formula, space group, system, method, result
Br6CsGeSb(11-20) slab, No. 149, 7.2 Å film, DFT (PBEsol), CBM depth below vacuum 3.50 eV
CdMg2S6Zn3, No. 8, "point defect Br(S) (next to 2 Cd and 2 Zn), 1 in 12", DFT (r2SCAN), unit-cell edge length a 20.77 angstrom; cell parameter along the b axis 3.917 angstrom; c-axis length 6.497 angstrom; average nearest-neighbor distance at the 4-coordinate dopant site 2.804 angstrom; relative change in volume per atom 2.411 %
CoHfNiSi3, No. 160, "point defect Al(Ni), 1 in 4", DFT (r2SCAN), energy of substitution 1.11 eV
CHfN3Ti3, No. 38, -, hybrid DFT (HSE06), mean density of states in a window of roughly ±0.4 eV centred on EF 0.288 states/eV per atom